We ran r²SCAN-D4//ωB97X-D3(BJ) on an intermediate species in the vapor-phase ligand exchange of MoF5 with AlI3 producing MoF4I and AlFI2 (doublet intermediate bearing both the old and the new bond) (remark: not checked against measurements) and found that its ΔH_298 with respect to the isolated reactants is -138.2 kJ mol⁻¹.

When the reactant complex of the gas-phase oxidative addition RhCl(PF3) + H2S → RhH(SH)Cl(PF3) (triplet) is calculated with PW6B95-D3(BJ)//ωB97X-D3(BJ) (remark: not checked against measurements), the ΔH_298 with respect to the isolated reactants is -67.1 kJ mol⁻¹.